Computed values

[r²SCAN] NaAlGe2O6 in P-4: theoretical E_g (direct) = 4.29 eV
[GGA-PBE] cubic Ta₃Ir in Pm3̄n: formation energy per atom = -0.48 eV atom⁻¹
[r2SCAN+U] monoclinic Na₃FePtO₅ in C2/m (remark: the magnetic order is undecided): largest local moment = 3.98 Bohr magnetons, J_s = 0.52 T, energy change from FM to the most stable non-FM ordering = 0.0 meV per magnetic atom
[r2SCAN+rVV10] monoclinic CsRbFe₂Te₄ in P2/c: volume per atom = 36.2 Å³/atom
[r2SCAN+U] SrMnHf2O6 in R3: magnetization M = 0.00 Bohr magnetons per atom
[r2SCAN+rVV10] YbOCl in Pmmn: volume per atom = 20.7 Å³/atom
[r2SCAN+rVV10] rhombohedral K₃Au₃Bi₂ in R3̄m: decomposition energy ΔE_d (compound minus competing phases) = -19 meV per atom
[r2SCAN+rVV10] calcite LuBO3 in R-3c: formation energy per atom = -3.37 eV atom⁻¹
[r²SCAN] monoclinic PdAuSb₄ in P2/m: magnetization M = 0.00 Bohr magnetons per atom
[HSE] rhombohedral Rb₂BaOsO₆ in R3̄: formation energy per atom = -1.54 eV atom⁻¹
[r²SCAN] cubic ZrFe₅ in F4̄3m: volume per atom = 13.6 Å³/atom
[r2SCAN+rVV10] UO2F in P21/m: modulus of elasticity in shear = 47 GPa, E = 128 GPa
[r²SCAN] rhombohedral GaAlO₃ in R3̄: magnetization M = 0.00 Bohr magnetons per atom
[DD-r2SCANH with spin-orbit coupling] rhombohedral Sr₂Cd₂P₂Te in R3̄m: difference between the lowest direct and fundamental band gaps (E_dir − E_g) in DD-r2SCANH = 0.01 eV
[r²SCAN] GdBeGa in P63/mmc: density = 6.93 g/cm3, decomposition energy ΔE_d (compound minus competing phases) = 93 meV per atom, E_coh = 3.98 eV atom⁻¹, electronic density of states at the Fermi level N(E_F) = 0.52 per eV per atom
[r²SCAN] KCrO2Cl2 in P-1: density = 2.23 g/cm3, E_coh = 3.92 eV atom⁻¹
[r²SCAN] K5Mo4Re7O31 in Amm2: volume per atom = 12.3 Å³/atom
[r2SCAN+rVV10] orthorhombic BaNi₂Si₂ in Cmcm: formation energy per atom = -0.59 eV atom⁻¹
[HSE] rhombohedral K₂Ca(CO₃)₂ in R3̄m: theoretical E_g (direct) = 6.35 eV
[HSE] Na2PdH2 in I4/mmm: formation energy per atom = -0.34 eV atom⁻¹
[r²SCAN] trigonal MgSO₄ in P3₁21: electronic contribution to the dielectric constant from r2SCAN = 2.18
[r2SCAN+rVV10] monoclinic As₂SeS₂ in Cc: density = 3.63 g/cm3, E_coh = 3.13 eV atom⁻¹
[r²SCAN] tetragonal TaW₂N₃ in P4/mmm: volume per atom = 11.8 Å³/atom
[r2SCAN+U] monoclinic Mg₄Mn₅(AsO₄)₆ in Pc: volume per atom = 12.6 Å³/atom